DFT results

When the aqueous [Ni(C₄H₅NO₄)(H₂O)₃] complex (octahedral, triplet, ligand bound by 1 amine N and 2 carboxyl O; ligand, in any protonation state: iminodiacetate) is calculated with ωB97M-V/SMD//B3LYP-D4 with no outer waters, the Wiberg bond order of the Ni–O(carboxyl) bond is 0.20, the Wiberg bond index between Ni and the amine N of the ligand is 0.21, the smallest WBI between Ni and a coordinated water molecule is 0.14 and the largest Ni–water Wiberg bond order is 0.15. When aqueous [Ni(CHO2)(H2O)5]⁺ (octahedral, triplet, ligand bound by 1 carboxyl O; ligand, in any protonation state: formate) is calculated with ωB97M-V/SMD//B3LYP-D4 with no outer waters, the Wiberg bond order of the Ni–O(carboxyl) bond is 0.21, the smallest WBI between Ni and a coordinated water molecule is 0.15 and the largest Ni–water Wiberg bond order is 0.18. We ran ωB97M-V/SMD//B3LYP-D4 with no outer waters on [Ni(C₆H₁₂NO₄)(H₂O)₂]⁺ in aqueous solution (octahedral, triplet, ligand bound by 2 alcohol OH, 1 amine N and 1 carboxyl O, protonated at coordinated alcohol O ×2; ligand, in any protonation state: bicinate) and found that its Wiberg bond order of the Ni–O(carboxyl) bond is 0.22, its Wiberg bond index between Ni and the amine N of the ligand is 0.21, its Wiberg bond order from Ni to the ligand's alcohol OH is 0.15, its smallest WBI between Ni and a coordinated water molecule is 0.14 and its largest Ni–water Wiberg bond order is 0.16.